{"compound": "Au2AgSn4", "space_group": "R-3m", "method": "r2SCAN", "elastic modulus C33 [GPa]": 111.1, "elastic modulus C44 [GPa]": 17.97, "νH": 0.407, "aggregate compressional wave velocity VP [km/s]": 3.144, "polycrystalline transverse sound velocity [km/s]": 1.247, "Debye temperature ΘD from the average sound velocity [K]": 145.9}
{"compound": "Tl4SnSe8", "space_group": "R3m", "system": "on the lattice of In4SnSe8", "method": "HSE06", "calculated E_gap [eV]": 0.00}